DFT results

[r²SCAN+rVV10] Tl5AuCl8 (I-4), 197Au Mössbauer spectrum: nuclear quadrupole splitting of Au = 0.17 mm/s, gold electric field gradient (Vzz) = 1.59 ×10²¹ V/m², EFG asymmetry (Au) = 0.00
[r²SCAN] AlGaIr2Mn2Ta2 (P-4m2, #115), 193Ir Mössbauer spectrum: nuclear quadrupole splitting of Ir = -0.44 mm/s, iridium electric field gradient (Vzz) = -2.51 ×10²¹ V/m², EFG asymmetry (Ir) = 0.93
[r²SCAN] HfFeIr4Zn2 (P4/mmm), 193Ir Mössbauer spectrum: nuclear quadrupole splitting of Ir = -0.49 mm/s, iridium electric field gradient (Vzz) = -2.92 ×10²¹ V/m², EFG asymmetry (Ir) = 0.74
[r²SCAN] GaIrCu2 (P4/mmm, #123), 193Ir Mössbauer spectrum: nuclear quadrupole splitting of Ir = -2.81 mm/s, iridium electric field gradient (Vzz) = -18.2 ×10²¹ V/m², EFG asymmetry (Ir) = 0.00
[r²SCAN] KAuI4O12 (C2, #5), 197Au Mössbauer spectrum: nuclear quadrupole splitting of Au = 1.48 mm/s, gold electric field gradient (Vzz) = 13.8 ×10²¹ V/m², EFG asymmetry (Au) = 0.19
[r²SCAN+rVV10] AuMgNaTe2 (P2/c, #13), 197Au Mössbauer spectrum: nuclear quadrupole splitting of Au = -5.14 mm/s, gold electric field gradient (Vzz) = -48.3 ×10²¹ V/m², EFG asymmetry (Au) = 0.13
[r²SCAN] SnAuCa2 (P4/mmm, #123), 197Au Mössbauer spectrum: nuclear quadrupole splitting of Au = 1.13 mm/s, gold electric field gradient (Vzz) = 10.6 ×10²¹ V/m², EFG asymmetry (Au) = 0.00
[r²SCAN] Au2Ag5Ca4 (P2/m, #10), 197Au Mössbauer spectrum: nuclear quadrupole splitting of Au = 2.66 mm/s, gold electric field gradient (Vzz) = 24.8 ×10²¹ V/m², EFG asymmetry (Au) = 0.27
[r²SCAN] AuAgHf2 (P4mm, #99), 197Au Mössbauer spectrum: nuclear quadrupole splitting of Au = -1.98 mm/s, gold electric field gradient (Vzz) = -18.7 ×10²¹ V/m², EFG asymmetry (Au) = 0.00
[r²SCAN] ZnAu2Y4 (R-3m, #166), 197Au Mössbauer spectrum: nuclear quadrupole splitting of Au = -0.06 mm/s, gold electric field gradient (Vzz) = -0.54 ×10²¹ V/m², EFG asymmetry (Au) = 0.00
[r²SCAN] Zn2AuBa (R3m, #160), 197Au Mössbauer spectrum: nuclear quadrupole splitting of Au = 3.46 mm/s, gold electric field gradient (Vzz) = 32.6 ×10²¹ V/m², EFG asymmetry (Au) = 0.00
[r²SCAN+rVV10] AuPrSb2 (P4/nmm, #129), 197Au Mössbauer spectrum: nuclear quadrupole splitting of Au = -0.25 mm/s, gold electric field gradient (Vzz) = -2.32 ×10²¹ V/m², EFG asymmetry (Au) = 0.00
[r²SCAN] AlGaIrNi (P4mm, #99), 193Ir Mössbauer spectrum: nuclear quadrupole splitting of Ir = 0.33 mm/s, iridium electric field gradient (Vzz) = 2.16 ×10²¹ V/m², EFG asymmetry (Ir) = 0.00
[r²SCAN] InAuLa4 (P21/m, #11), 197Au Mössbauer spectrum: nuclear quadrupole splitting of Au = 3.59 mm/s, gold electric field gradient (Vzz) = 33.2 ×10²¹ V/m², EFG asymmetry (Au) = 0.32
[r²SCAN+rVV10] AuAg2AsSe4 (I-4, #82), 197Au Mössbauer spectrum: nuclear quadrupole splitting of Au = -0.37 mm/s, gold electric field gradient (Vzz) = -3.52 ×10²¹ V/m², EFG asymmetry (Au) = 0.00
[r²SCAN] AuTi4C3 (P63/mmc, #194), 197Au Mössbauer spectrum: nuclear quadrupole splitting of Au = -3.78 mm/s, gold electric field gradient (Vzz) = -35.7 ×10²¹ V/m², EFG asymmetry (Au) = 0.00